Calculated properties

Calculations on HgS₄Zn₃ [P3m1] (biaxial ε_∥ = +2%, (101̄0) plane) with DFT-PBEsol yield a c-axis lattice parameter of 13.08 Å, a D_calc of 5.162 g/cm3, an average nearest-neighbor distance of 2.365 Å, a distance from mercury to the closest atom in its first coordination shell of 2.520 Å, a d_max from Hg to its first coordination shell of 2.531 Å and an ε_zz (z normal to the (101̄0) plane) of -1.849 %.
With DFT-PBEsol, we obtain for orthorhombic CuSe (biaxial ε_∥ = +0.8%, (001) plane) (remark: doubtful) a c-axis lattice parameter of 16.72 Å and an ε_zz (z normal to the (001) plane) of -0.584 %.
Calculations on Al₂NP [R3m] (under uniaxial strain of +0.8% in the [11̄00] direction) with DFT-r2SCAN yield a c-axis lattice parameter of 17.35 Å, a D_calc of 2.723 g/cm3, an average nearest-neighbor distance of 2.027 Å, a distance from aluminum to the closest atom in its first coordination shell of 1.897 Å, a d_max from Al to its first coordination shell of 2.085 Å and a ⟨ε_⊥⟩ of -0.183 %.
Calculations on 19H-SiC [P3m1] (+0.5% biaxial strain in the (10-10) plane) with DFT-r2SCAN yield a c-axis lattice parameter of 48.08 Å, a D_calc of 3.197 g/cm3, an average nearest-neighbor distance of 1.886 Å, a distance from carbon to the closest atom in its first coordination shell of 1.885 Å, a d_max from C to its first coordination shell of 1.902 Å and an ε_zz (z normal to the (101̄0) plane) of -0.147 %. In the lab, unstrained SiC (phase not stated) shows a density of 3.17 g/cm³ (298 K, synthetic). In the lab, unstrained SiC (α, 19-layer, P3m1) shows a = 3.073, c = 47.75 Å.
Calculations on HfO₈Si₃ [Fmm2] with DFT-PBEsol (remark: doubtful) yield a c-axis lattice parameter of 13.86 Å and a mean Hf-site bond distance (CN = 4) of 1.918 Å.
With DFT-PBEsol, we obtain for Al₂LaO₆Y [I4̄2m] (under uniaxial strain of -0.8% in the [100] direction) a c-axis lattice parameter of 7.565 Å, a D_calc of 6.031 g/cm3, an average nearest-neighbor distance of 1.993 Å, a distance from yttrium to the closest atom in its first coordination shell of 2.327 Å, a d_max from Y to its first coordination shell of 2.634 Å and a ⟨ε_⊥⟩ of 0.182 %.
With DFT-PBEsol, we obtain for FeMnNi₅Pd [P4/mmm] (biaxial ε_∥ = -0.8%, (100) plane) a c-axis lattice parameter of 7.022 Å, a D_calc of 9.414 g/cm3, an average nearest-neighbor distance of 2.454 Å, a distance from manganese to the closest atom in its first coordination shell of 2.533 Å, a d_max from Mn to its first coordination shell of 2.591 Å and an ε_zz (z normal to the (100) plane) of 0.868 %.
With DFT-PBE, we obtain for CNTi₂ [P4/mmm] (biaxial ε_∥ = +1%, (100) plane) a c-axis lattice parameter of 4.331 Å, a D_calc of 5.051 g/cm3, an average nearest-neighbor distance of 2.150 Å, a distance from titanium to the closest atom in its first coordination shell of 2.150 Å, a d_max from Ti to its first coordination shell of 2.166 Å and an ε_zz (z normal to the (100) plane) of -0.530 %.